DFT results

1. Sc5MoN6 (C2/m), P substituting for N (site 2 of 2), 1 in 18: PBEsol density of states within about 0.4 eV of the Fermi level 0.357 states/eV per atom